{"formula": "CuAl7", "sg": "P-1", "xc": "DFT-PBEsol", "resistivity at 300 K [μΩ cm]": 6}
{"formula": "Si5GeSn4", "sg": "R3m", "case": "at 2 GPa", "xc": "DFT-HSE06", "remark": "doubtful", "calculated smallest direct gap [eV]": 0.307}
{"formula": "Sb3Al2N5", "sg": "I-4m2", "xc": "PET-OMat-S (machine-learned potential)", "energy of formation [eV per atom]": -0.1}
{"formula": "LN-type zinc metastannate", "case": "under biaxial strain of +2% in the (11-20) plane", "xc": "BLYP", "energy relative to the unstrained cell [meV/atom]": 7.052, "mean in-plane stress, positive in tension [GPa]": 4.740}
{"formula": "ordered Ga0.4Al0.6N", "sg": "R3m, No. 160", "xc": "MACE-MPA-0 (machine-learned potential)", "bulk modulus [GPa]": 179}
{"formula": "rock-salt CdS", "sg": "Fm-3m", "case": "-1% biaxial strain in the (110) plane", "xc": "DFT-HSE06", "calculated smallest direct gap [eV]": 2.762, "energy relative to the unstrained cell [meV/atom]": 1.783, "mean in-plane stress, positive in tension [GPa]": -1.422, "observed": "unstrained CdS (P63mc): band gap 2.42 eV (bulk)"}
{"formula": "TaPt2", "sg": "I4/mmm", "xc": "DFT-PBEsol", "density of states within about 0.4 eV of the Fermi level [states/eV per atom]": 0.398, "highest zone-centre vibration of the computed cell [cm⁻¹]": 181.3}
{"formula": "zircon-type ScVO4", "sg": "I41/amd", "xc": "HSE06+BSE", "binding energy of the lowest direct exciton [eV]": 0.548, "refractive index at 589 nm with excitons": 2.317}